DFT results

BiGaSe3 (P2_1/m, No. 11), (010) facet, 11.7 Å slab / HSE / valence band maximum below the vacuum level: 6.0 eV
Sr2AsI, (11-20) film, about 9 Å thick (on the ordered crystal's own axes), with N for the outermost As / HSEsol / valence band maximum below the vacuum level: 3.0 eV
SrBiSe2F (P4/nmm), sheet, 2 layers / vdW-DF-C09 / valence band maximum below the vacuum level: 5.4 eV
LuPO4 (I41/a), (001) surface, 8.2 Å film / WC / valence band maximum below the vacuum level: 7.2 eV